First-principles data

In₂MnRh₃ (space group P-3m1) / r2SCAN meta-GGA / CIELAB lightness L*: 76 / a* (CIELAB colour): 1 / b* value: 4 / C*: 4
Al₅CuNi₆ (space group Immm) / r2SCAN meta-GGA / average net Bader charge per Ni atom: -1.56 e / average net Bader charge per Cu atom: -0.12 e / average net Bader charge per Al atom: 1.90 e
Hf₂NZn (space group R-3m) / r2SCAN meta-GGA / average net Bader charge per Hf atom: 1.57 e / average net Bader charge per Zn atom: -1.15 e / average net Bader charge per N atom: -2.00 e
AuCl₈H₂Tl (space group P-1) / r2SCAN+rVV10 / shear modulus G: 5.1 GPa / E-modulus: 13.1 GPa / Poisson's ratio ν: 0.29 / density: 3.86 g/cm³ / bulk modulus: 10.0 GPa / universal anisotropy index (5G_V/G_R + K_V/K_R − 6): 3.3
Cu5Au (space group Cm) / r2SCAN meta-GGA / average imaginary part of the interband relative permittivity (800–2500 nm): 20
AuInS2 (space group Pccm) / r2SCAN+rVV10 / bulk elastic modulus: 30 GPa
BaLaPtTe₃ (space group Cmcm) / r2SCAN+rVV10 / electric field gradient V_zz at Ba: -3.15 ×10²¹ V/m² / Ba quadrupolar asymmetry parameter η_Q: 0.03 / modulus of the barium nuclear quadrupole coupling e²Qq/h: 18.0 MHz / frequency of the uppermost Ba NQR line: 8.99 MHz / electric field gradient V_zz at La: -1.92 ×10²¹ V/m² / La quadrupolar asymmetry parameter η_Q: 0.70
Al₇Au₃Dy (space group R-3c) / r2SCAN meta-GGA / average atomic basin volume of dysprosium from Bader analysis: 16.9 Å^3 / average atomic basin volume of gold from Bader analysis: 36.0 Å^3 / average atomic basin volume of aluminum from Bader analysis: 10.1 Å^3
Mo₂NiRh₆ (space group C2/m) / r2SCAN meta-GGA / density of states at the Fermi level: 0.95 per eV per atom
BBe₂F₂O₃Tl (space group R32) / HSE06 hybrid DFT / theoretical electronic band gap: 5.6 eV
RaZnAm2O5 (space group I4/mcm) / r2SCAN meta-GGA / n-type DOS effective mass: 1.9 m_0 / conduction band effective density of states N_c at 300 K: 6.8e+19 cm⁻³ / energy of the next same-spin conduction band above the lowest conduction band: 0.02 eV / opposite-spin CB edge relative to the overall CB minimum: 2.26 eV / effective hole mass: 2.3 m_0 / DOS effective mass m*_DOS (holes): 2.2 m_0
CaRu2O6 (space group Pnma) / r2SCAN meta-GGA / modulus of the ruthenium nuclear quadrupole coupling e²Qq/h: 19.2 MHz / frequency of the uppermost Ru NQR line: 5.65 MHz
Ag₂Ge₄NbZr (space group P4mm) / r2SCAN meta-GGA / optical dielectric constant (real part, 633 nm): 2.0 / imaginary part of the relative permittivity at 633 nm: 31
AgF₃Rb (space group I4/mcm) / r2SCAN meta-GGA / average net Bader charge per Rb atom: 0.92 e / average net Bader charge per Ag atom: 1.21 e / average net Bader charge per F atom: -0.71 e
Mn₂O₇Sc₂ (space group Fd-3m) / r2SCAN+U / depth of the opposite-spin VBM below the overall VBM: 0.05 eV / energy of the other spin channel's band edge above the conduction band minimum: 1.06 eV
Ga₂Sb₂Y₅ (space group Cmce) / r2SCAN+rVV10 / ΔE_f: -1.0 eV/atom
BaAg3Ga2 (space group C2/m) / r2SCAN meta-GGA / reflectance at a wavelength of 450 nm: 52 % / reflectance at a wavelength of 550 nm: 65 % / reflectance at a wavelength of 633 nm: 72 % / reflectance at a wavelength of 650 nm: 72 %
BCaPdPt₃ (space group P6/mmm) / r2SCAN meta-GGA / DOS at E_F with SOC: 0.39 per eV per atom
S₃SeSn₃ (space group Cmcm) / r2SCAN+rVV10 / Im ε_inter at ħω = 3 eV: 16 / Im ε_inter at ħω = 5 eV: 8.4
Cu₃Mn₂F₁₂·12H₂O (space group P-1) / r2SCAN+U shifted to the HSE06 gap / index of refraction at 589 nm along a principal axis tilted 30° from b: 1.49 / refractive index at 31° from [001] at a wavelength of 589 nm: 1.50 / n(589 nm) at 5° from the a axis: 1.57
C₁₉H₁₂N₂O₂ (space group C222₁) / r2SCAN+rVV10 / average atomic basin volume of carbon from Bader analysis: 10.0 Å^3 / average atomic basin volume of hydrogen from Bader analysis: 6.6 Å^3 / average atomic basin volume of oxygen from Bader analysis: 15.8 Å^3 / average atomic basin volume of nitrogen from Bader analysis: 13.4 Å^3
La₄PtRu₂ (space group Cc) / r2SCAN meta-GGA / 5d-projected electron count per Pt site in the occupied bands: 9.0 / E_F-referenced center of mass of the occupied Pt 5d partial DOS: -3.31 eV
F₆FrNaPb (space group P312) / r2SCAN meta-GGA / electron eff. mass (ab plane): 1.2 m_0 / effective mass of electrons along the crystallographic c axis: 1.3 m_0
B₂FeNi₅O₁₀ (space group Pmc2₁) / r2SCAN+U / n-type DOS effective mass: 4.0 m_0 / conduction band effective density of states N_c at 300 K: 2e+20 cm⁻³ / energy of the next same-spin conduction band above the lowest conduction band: 0.00 eV / effective hole mass: 2.4 m_0 / DOS effective mass m*_DOS (holes): 3.4 m_0 / hole effective density of states (Nv) at 300 K: 1.6e+20 cm⁻³
HoLi₃Nd₂S₆ (space group C2/m) / r2SCAN meta-GGA (remark: 4f levels left out) / E above hull: 22 meV atom⁻¹ / density: 4.28 g/cm³
Ca₅In₃ (space group I4/mcm) / r2SCAN meta-GGA / magnetic moment: 0.0 μB per atom
AlAu₅Sc₄ (space group P4/mmm) / r2SCAN meta-GGA / ħω_p: 4.98 eV / Fermi velocity v_F (rms): 5.64 ×10⁵ m/s / figure of merit ρ_0λ: 11.8 ×10⁻¹⁶ Ω m² / minimum unscreened plasma frequency: 4.21 eV / plasma frequency along the direction where it is highest: 5.33 eV / best-axis ρλ: 10.6 ×10⁻¹⁶ Ω m²
NiPt₄Rh₃ (space group I4/mmm) / r2SCAN meta-GGA / optical absorption per unit volume of a small spherical particle in water between 400 and 700 nm: 9.3 μm²/μm³ / optical absorption per unit volume of a small spherical particle in water between 700 and 1350 nm: 2.1 μm²/μm³
C₁₂H₁₂F₄O₈Zn (space group P-1) / r2SCAN+rVV10 shifted to the HSE06 gap / n(589 nm) at 43° from the a axis: 1.52 / index of refraction at 589 nm along a principal axis tilted 10° from b: 1.72 / refractive index at 36° from [001] at a wavelength of 589 nm: 1.75
LaAcH6 (space group R-3m) / r2SCAN meta-GGA / electron eff. mass (ab plane): 0.58 m_0 / effective mass of electrons along the crystallographic c axis: 1.8 m_0
O₆RhSr₂Ti (space group C2/m) / r2SCAN meta-GGA / ħω_p: 2.18 eV / Fermi velocity v_F (rms): 2.77 ×10⁵ m/s / figure of merit ρ_0λ: 29.2 ×10⁻¹⁶ Ω m² / minimum unscreened plasma frequency: 2.17 eV / plasma frequency along the direction where it is highest: 2.20 eV / best-axis ρλ: 29.1 ×10⁻¹⁶ Ω m²
Sr2Pd12Sb7 (space group P-3) / r2SCAN meta-GGA / electric field gradient V_zz at Sr: -0.57 ×10²¹ V/m² / Sr quadrupolar asymmetry parameter η_Q: 0.00 / modulus of the strontium nuclear quadrupole coupling e²Qq/h: 4.21 MHz / frequency of the uppermost Sr NQR line: 0.702 MHz